Simulation summary

## tetragonal ordered Mg0.2Cd0.8O (I-4, tetragonal), (2 1 0) facet
DFT (r2SCAN) results
ionization energy: 5.9 eV

## trigonal CaZn2As2 (P-3m1, trigonal), (10-11) facet
r²SCAN+rVV10 results
ionization energy: 4.0 eV

## rhombohedral As2SeS2 (R-3m, rhombohedral), (0001) facet
r²SCAN+rVV10 results
ionization energy: 5.9 eV

## tetragonal CuBe2InS4 (I-42m, tetragonal), (1 0 2) facet
DFT (r2SCAN) results
ionization energy: 5.2 eV

## orthorhombic Pb2MgO3 (Pnma, orthorhombic), (0 0 1) facet
DFT (r2SCAN) results
ionization energy: 4.8 eV

## CuTeSeCl (P21/c), (001) surface
r²SCAN+rVV10 results
ionization energy: 5.4 eV

## orthorhombic Bi2SiO5 (Cmc21, orthorhombic), (3 1 0) facet
r²SCAN+rVV10 results
ionization energy: 6.1 eV

## defect stannite ZnGa2Se4, (1 0 3) facet
DFT (r2SCAN) results
ionization energy: 6.3 eV

## double perovskite Ba2NiMoO6 (Fm-3m), (110) surface
r²SCAN+U results
ionization energy: 5.7 eV

## monoclinic ZnMnSi2O6 (P21/c, monoclinic), (0 1 0) facet
r²SCAN+U results
ionization energy: 6.3 eV

## orthorhombic K2TiO3 (Cmcm, orthorhombic), (1 1 0) facet
r²SCAN+rVV10 results
ionization energy: 3.0 eV

## melilite-type Ba2MnSi2O7, (1 0 1) facet
DFT (r2SCAN) results
ionization energy: 3.7 eV

## orthorhombic Cd3TeS2 (Fdd2, orthorhombic), (0 1 0) facet
DFT (r2SCAN) results
ionization energy: 6.0 eV

## monoclinic ordered Na1.5Li0.5Ga2Se3 (C2/m, monoclinic), (1 3 1) facet
r²SCAN+rVV10 results
ionization energy: 4.9 eV

## Cs2AgNbTe4 (Fddd), (001) surface
r²SCAN+rVV10 results
ionization energy: 4.4 eV

## orthorhombic Ca2PtO4 (Cmmm, orthorhombic), (2 0 1) facet
DFT (r2SCAN) results
ionization energy: 4.2 eV